First-principles data

Ta$_2$Hf$_2$C$_3$N (space group #47), neutral Hf monovacancy (next to 6 C), supercell size: 32 atoms, reference: pure elements / PBEsol / formation energy: 6.16 eV
Ni6GaAl5 (space group Cmmm), (010) surface, 12.2 Å film / LDA / electronic density of states near the Fermi level (within about 0.2 eV): 0.456 states/eV per atom
NiHfGe(110) surface (space group #216), 10.2 Å thick film / r²SCAN / surface energy per unit area: 2.39 J/m²
AgPt$_2$S$_3$ (space group #164) / PET-OMat-S+D3(BJ) (machine-learned potential) / Voigt–Reuss–Hill shear modulus: 28.09 GPa / VRH-averaged elastic modulus E: 75.42 GPa / C$_{11}$: 143.2 GPa / C$_{12}$: 63.36 GPa / C$_{13}$: 58.17 GPa / C$_{33}$: 91.93 GPa
Rh2NiAl4 (space group R-3m), (11-20) surface, 10.3 Å film / r²SCAN / E$_{vac}$ − E$_F$: 4.79 eV
TaCo3 (space group P63/mmc), (0001) surface, 4.1 Å film / r²SCAN / E$_{vac}$ − E$_F$: 4.93 eV
NbCa$_2$N$_3$ (space group #15) / LDA / average volume per atom: 14.8 Å^3/atom
NiPt$_5$GeSi$_2$ (space group #5), neutral Pt antisite on the Ge site, supercell size: 36 atoms, reference: pure elements / PBEsol (remark: doubtful) / formation energy: 2.04 eV